Calculated properties

a-InGaZnO (In:Ga:Zn = 1:3:2), Ga atom (bonded to 4 O; 3.79 Å from the defect) at an O vacancy (charge +2; the missing O was bonded to 2 Ga; nearest metals Ga at 1.6 Å, Ga at 2.7 Å, Zn at 2.8 Å, Ga at 3.1 Å and In at 3.5 Å) / HSE06 on r²SCAN geometries (remark: such values missed their lab check; a learned potential made the glass; includes a lasting rearrangement of the glass) / C_Q (e²qQ/h) of ⁷¹Ga: 9.3 MHz
hydroxylated α-cristobalite SiO2(101) (single silanols, 4.9 OH/nm²), band of the Hf-Cl stretch of Cl bonded to Hf (the higher in wavenumber of 2 such; one mode per cell) at the reacting site after the step Si-O-H* + HfCl4 → Si-O-HfCl3* + HCl (earlier: SiCl4 binds at O-H and loses Cl as HCl, then H2O replaces the grafted group's Cl with OH, releasing HCl (three times)), 1.6 nm² cell / PBEsol (remark: not checked against measurements; the product may have lower forms; less sure, as it couples to atoms that were held) / IR intensity per cell with the field normal to the surface: 27 km/mol
individual Cr atom on an uncovered TiC(100) substrate / transition-state theory on rev-vdW-DF2 with r²SCAN+rVV10's prefactor (remark: the same calculation in r2SCAN+rVV10 missed its lab check on barriers) / k_hop per path along the easiest direction (T = 25 °C): 2.5e+09 s⁻¹ / k_hop per path along the easiest direction (T = 100 °C): 7.6e+09 s⁻¹ / k_hop per path along the easiest direction (T = 250 °C): 2.7e+10 s⁻¹
amorphous ternary oxide containing gallium and zinc in a mole ratio of 2 to 1, Ga atom (bonded to 4 O at 1.81 to 1.85 Å), defect-free, quenched sample 5 / r²SCAN (remark: such values missed their lab check; a learned potential made the glass) / C_Q (e²qQ/h) of ⁷¹Ga: 6.1 MHz / EFG asymmetry parameter η: 0.88
amorphous In-Ga-Zn oxide (In:Ga:Zn = 1:4:1), O atom (bonded to 3 Ga at 1.85 to 1.98 Å), defect-free, quenched sample 8 / HSE06 on r²SCAN geometries (remark: such values missed their lab check; a learned potential made the glass) / ¹⁷O quadrupolar coupling constant C_Q: 6.23 MHz
the reaction SiH3CH3* → SiH2CH3* + H* on Si-terminated PtSi(011) (axes b < a < c) precovered with 6.3 Cl per nm², 1.58 nm² cell / harmonic transition-state theory on r²SCAN+rVV10//rev-vdW-DF2 (remark: the same calculation in rev-vdW-DF2 missed its lab check on clean surfaces' barriers; the surface itself rearranges) / log10 of the rate constant of the forward reaction in s⁻¹ at 200 °C: 5.3 / log10 of the rate constant of the forward reaction in s⁻¹ at 300 °C: 6.2 / log10 of the rate constant of the forward reaction in s⁻¹ at 400 °C: 6.9 / log10(k_rev/s⁻¹) at 300 °C, per site at unit coverages: 7.0 / log10 γ (reaction probability per gas-phase collision with the surface, no blocking by the layer, 300 °C): -7.1
bare Co(0001), ordered monolayer of the phosphonic acid C18H39O3P (R-PO(OH)2 → RPO3H* + ½ H2, R = octadecyl), 4.76 molecules per nm², 1 per cell / optB88-vdW on rev-vdW-DF2 geometries (remark: not checked against measurements; noisy by about 0.05 eV) / WF of the uncoated surface: 5.24 eV
alpha-alumina, complex formed by C replacing O and Zr replacing Al, charge 0, spin 1/2, about C1 symmetry, nucleus: C with 3 Al at 1.92 to 2.01 Å and 1 Zr at 2.04 Å, part of the defect and with the most spin / HSE06 / isotropic ¹³C hyperfine coupling constant: 52.3 MHz / ¹³C anisotropic hyperfine parameter b (A∥ = a + 2b): 65.0 MHz / N↑ − N↓ in the atom's Voronoi cell: 0.734 electrons / PAW-sphere s spin population of the atom: 0.020 electrons / p-projected spin magnetization within the atom's PAW sphere: 0.371 electrons
the gas-phase dissociative ionization e⁻ + SeMePh → SePh + CH3⁺ + 2 e⁻ / CCSD(T)//ωB97X-D3(BJ) (remark: not checked against measurements) / reaction threshold energy from thermochemistry at 0 K: 12.33 eV
reaction Ir(C2H4)2(acac)* → Ir(CH3C(O)CC(CH3)O)(C2H4)2* + H* on Ir(211) precovered with 2.2 B per nm², 1.82 nm² cell, acac: acetylacetonate / optB88-vdW//rev-vdW-DF2 (remark: the same calculation in rev-vdW-DF2 missed its lab check on clean surfaces' barriers) / apparent activation energy relative to the gas-phase reactant: -2.42 eV / coverage-induced shift of the transition-state energy from its clean-surface value, both relative to the gas phase: -0.12 eV
hydroxylated monoclinic HfO2(001), with 7.6 bridging OH per nm², surface Hf atom (bonded to 6 O, and to N of the adsorbate; 1.1 Å below the adsorbate-free surface's top heavy atom) beside intact adsorbed pyridine, coverage 0.95 per nm² / r²SCAN on r²SCAN+rVV10 geometries / ground-state partial charge on Hf from Bader analysis: 2.63 e / q_Bader(Hf) with the core hole (hole charge included): 2.78 e
rhombohedral barium titanate in #160, Zn replacing Ti / DD-RSH-CAM / Zn–O nearest-neighbour bond length for charge +2: 1.89 Å / Zn dopant offset from the lattice site at q = +2: 0.35 Å / Zn–O nearest-neighbour bond length for charge +1: 1.89 Å / Zn dopant offset from the lattice site at q = +1: 0.59 Å / Zn–O nearest-neighbour bond length for charge 0: 1.99 Å / Zn dopant offset from the lattice site at q = 0: 0.32 Å
the reaction Co(iPr-dad)2* → Co(CH3CH(CH3)NCHCNCH(CH3)CH3)(iPr-dad)* + H* on Si-terminated CoSi2(111) precovered with 2.0 N(CH3)2 per nm², 1.49 nm² cell, iPr-dad: 1,4-diisopropyl-1,4-diazabutadiene / r²SCAN+rVV10//rev-vdW-DF2 (remark: the same calculation in rev-vdW-DF2 missed its lab check on clean surfaces' barriers; the barrier may be too high, as the path starts above the reactants' lowest state; any barrier to entering the layer is left out) / apparent activation energy relative to the gas-phase reactant: -0.17 eV
zinc-blende InP in F-43m, N on P's site next to interstitial H, charge +1, atom: P with 4 In at 2.49 to 2.60 Å, 3.8 Å from the defect / r²SCAN / ground-state q_Bader(P): -0.81 e / Bader charge difference Δq of P (defective minus pristine crystal): 0.01 e
reaction Ta((CH3)3CN)(HN(CH3)2)(NH2)* → Ta((CH3)3CN)(NH2)* + HN(CH3)2* on N-terminated ε-TaN(10-11) / RPBE//rev-vdW-DF2 (remark: this method puts whole depositions too far uphill) / energy of reaction with all species adsorbed separately: -0.63 eV
InAl3As4 in P-43m, vanadium (V, which isn't a vacancy) on Al's site, an ordered alloy / HSE06 (remark: this method missed its lab check on levels) / E_ZPL (hole capture, initial charge -1): 1.43 eV / reorganization energy for hole capture by the q = -1 defect: 0.17 eV / average vibrational quantum for hole capture by a center of charge -1: 29 meV / S (Huang–Rhys, lower bound) for h⁺ capture at q = -1: 5.9 / classical activation energy for non-radiative capture of a hole by the defect with charge -1: 2.30 eV / luminescence band maximum for radiative capture of a hole by the defect with charge -1: 1.25 eV